Compound & System & Method & Remark & Average high-frequency dielectric constant ε∞ \\
\hline
m-Hf0.5Zr0.5O2 (space group P21/c) with substitutional Al at 6.25% and Sc at 6.25% of cation sites plus charge-compensating vacancies at 3.12% of O sites & stress-free, one quasi-random Hf14Zr14Al2Sc2O62 cell & DFT (LDA) & not checked against measurements & 5.00 \\
tetragonal (P42/nmc) Hf0.5Zr0.5O2 with Y on 12.5% of the cation sites and compensating vacancies on 3.12% of the O sites & clamped to the polar phase's (001) plane at +2% biaxial strain, in its own lowest orientation, one quasi-random Hf14Zr14Y4O62 cell & DFT (r2SCAN) & not checked against measurements; the tetragonal cell is distorted, and is tetragonal only on average & 4.66 \\
tetragonal (P42/nmc) HfO2 with Al on 12.5% of the cation sites and compensating vacancies on 3.12% of the O sites & clamped to the polar phase's (111) plane at 0% biaxial strain, in its own lowest orientation, one quasi-random Hf28Al4O62 cell & DFT (LDA) & not checked against measurements; the tetragonal cell is distorted, and is tetragonal only on average & 4.86 \\
polar orthorhombic HfO2 (space group 29) with cation-site Al at 6.25% and compensating O vacancies on 1.56% of the O sublattice & stress-free, one quasi-random Hf30Al2O63 cell & r2SCAN+rVV10 & not checked against measurements & 4.63 \\